Computed values

Ti5Si3 (P63/mcm), dissolved Na, rich conditions defined by equilibrium with the elemental solids or by vacancy formation energies falling to zero, other intermetallic or compound phases disregarded by optB86b-vdW on r2SCAN geometries (remark: the same calculation in r2SCAN missed its lab check) => equilibrium E_a for Ti-vacancy-assisted diffusion from the ground-state site, Ti-rich 5.36 eV, equilibrium activation energy for diffusion by the Ti vacancy mechanism, relative to its most stable site (Si-rich limit) 4.12 eV
TiSi2 (Fddd), dissolved Ag, rich conditions defined by equilibrium with the elemental solids or by vacancy formation energies falling to zero, other intermetallic or compound phases disregarded by optB86b-vdW on r2SCAN geometries (remark: the same calculation in r2SCAN missed its lab check; this route is in doubt) => equilibrium E_a for Ti-vacancy-assisted diffusion from the ground-state site, Ti-rich 9.60 eV, equilibrium activation energy for diffusion by the Ti vacancy mechanism, relative to its most stable site (Si-rich limit) 5.94 eV